Simulation summary

Within GLLB-SC, SrSiN₂ [I4̄2d] (remark: doubtful) is found to have a me* of 1.08 m0.

Cd4S3Te [Pm] was studied in TM, where its me* equals 0.12 m0.

Within PBEsol, ordered Cd₀.₅Zn₀.₅SiSb₁.₅P₀.₅ [P1] (remark: doubtful) is found to have a me* of 0.19 m0.

Within PBEsol, ordered In₀.₇₅Ga₀.₂₅Te₀.₂₅Se₀.₇₅ [Pm] (remark: doubtful: it relaxed to a cell whose proportions differ from the given one's by over 8%) is found to have a me* of 0.24 m0.

HfTi2Os3Al6 [Imm2] was studied in r2SCAN (remark: doubtful), where its me* equals 0.33 m0.

Within HSE06, ZnSnAsSb [I212121] (remark: doubtful: the gap is so narrow that the bands may be inverted) is found to have a me* of 0.02 m0.

LaScO₃ [P6̄m2] was studied in r2SCAN, where its me* equals 0.56 m0.

Within r2SCAN, Li₃SbSe₃S [Cm] (remark: doubtful) is found to have a me* of 0.75 m0.

La4O4TeS [Cmmm] was studied in MVS (remark: doubtful), where its me* equals 0.87 m0.

Within HSE06, ScGa₄AlP₆ [P3m1] is found to have a me* of 1.48 m0.

Within LDA, YScGaN₃ [P3m1] is found to have a me* of 0.34 m0.

Within LDA, ordered In₀.₅Ga₀.₅S [P2₁/m] is found to have a me* of 0.33 m0.

Within PBEsol, NaRhSSe [R3m] is found to have a me* of 0.29 m0.

ordered KAuSe₀.₅S₀.₅ [Pmc2₁] was studied in r2SCAN, where its me* equals 0.47 m0.

Within GLLB-SC, ordered In₀.₂₅Al₀.₇₅As [Pm] (on the lattice of InAl3P4) (remark: doubtful) is found to have a me* of 0.30 m0.

GeHfO₃ [R3m] was studied in TASK, where its me* equals 0.78 m0.